First-principles data

Task: estimate the r2SCAN+rVV10 result for the band of the symmetric C-H stretch of CH3 bonded to C (6 modes per cell) at the reacting site after the step Si-H* + Hf(NEt2)4 → Si-Hf(NEt2)3* + HNEt2 on (2×1)-reconstructed Si(100) surface with each dimer atom capped by a single H (1.2 nm² cell) (remark: the product may have lower forms).
Answer: harmonic frequency ω of the band's lowest-frequency mode 3007 1/cm, highest harmonic frequency in the band 3021 1/cm, harmonic frequency ω seen with the IR field perpendicular to the surface plane 3019 1/cm and harmonic wavenumber ν̃ probed by an in-plane electric field 3014 1/cm

Task: estimate the r2SCAN+rVV10 result for the band of the Si-O stretch of OH bonded to Si (mixed with the motion of the slab's own bonds; the higher in wavenumber of 2 such; 2 modes per cell) at the reacting site after the step O-Hf(C5H5)(OH)2* + H2O → O-Hf(OH)3* + CpH (earlier: HfCp(NMe2)3 binds at O-H and loses NMe2 as HNMe2, then H2O replaces the grafted group's NMe2 with OH, releasing HNMe2 (twice)) on α-cristobalite SiO<sub>2</sub>(101) with a single-silanol density of 4.9 nm⁻² (1.6 nm² cell) (remark: such values missed their lab check in r2SCAN+rVV10; the product may have lower forms).
Answer: harmonic frequency ω of the band's lowest-frequency mode 959 1/cm, highest harmonic frequency in the band 977 1/cm, harmonic frequency ω seen with the IR field perpendicular to the surface plane 960 1/cm and harmonic wavenumber ν̃ probed by an in-plane electric field 971 1/cm